polar orthorhombic (Pca21) ZrO2 ((101) film at +2% biaxial strain, uniform polarization reversal through the tetragonal structure) was studied in r²SCAN (remark: the same calculation in r2SCAN+rVV10 missed its lab check; real films switch at far lower fields), where its ideal coercive field from the steepest point of the switching energy profile, forward equals 7.4 MV/cm and its E_c,int from the path's maximum slope, backward direction equals 6.2 MV/cm. the aqueous cleavage of the Si-H bond of Si(OH)3-H by HF with H3O⁺ (3 further explicit waters, etchant at 1 mol/L, its parts already together, associative path) was studied in PBE0-D3(BJ)/SMD//B3LYP-D4 (remark: this method missed its lab check), where its complexation free energy at 25 °C (reactant complex minus separated reactants) equals 20.7 kJ/mol, its G(TS1) − G(separated reactants) for Si–F bond formation with H transfer at 25 °C equals 65.0 kJ/mol, its free energy ΔG of the reaction intermediate referenced to infinitely separated reactants (adduct, 25 °C) equals 46.4 kJ/mol, its free energy of the Si–H cleavage/H-transfer transition state TS2 at 25 °C relative to the reactants at infinite separation equals 69.8 kJ/mol and its ΔG of the product complex vs. separated reactants (25 °C) equals -77.8 kJ/mol.